Calculations on YNi2Al3 intermetallic (P6/mmm) with DFT (r2SCAN) yield an electron phonon coupling lambda of 0.23, a three lowest branches share of lambda of 13 %, a superconducting temperature of 0.00 K, a superconducting temperature anisotropic of 0.00 K, a Sommerfeld coefficient with phonon enhancement of 6.8 mJ/(K² mol of formula units) and a states of both spins at Fermi level of 0.39 per eV per atom.
Calculations on HfNb15 intermetallic (Pm-3m) with PBEsol + spin-orbit coupling yield an electron phonon coupling lambda of 1.47, a three lowest branches share of lambda of 21 %, a superconducting temperature of 16 K, a superconducting temperature anisotropic of 16 K, a superconducting temperature by McMillan's formula of 14 K and a superconducting temperature by Allen and Dynes formula of 16 K.
Calculations on SrYRh4 intermetallic (F-43m) with DFT (r2SCAN) yield an electron phonon coupling lambda of 0.43, a three lowest branches share of lambda of 14 %, a superconducting temperature of 0.48 K, a superconducting temperature anisotropic of 0.47 K, a superconducting temperature by McMillan's formula of 0.53 K and a superconducting temperature by Allen and Dynes formula of 0.54 K.
Measurements on ThRhSi3 (I4mm) find a superconducting temperature of 1.76 K (tI10). Calculations on the thorium rhodium silicide ThRhSi3 (I4mm) with DFT (r2SCAN) yield an electron phonon coupling lambda of 0.44, a three lowest branches share of lambda of 24 %, a superconducting temperature of 0.63 K, a superconducting temperature anisotropic of 0.67 K, a superconducting temperature by McMillan's formula of 0.76 K and a superconducting temperature by Allen and Dynes formula of 0.78 K.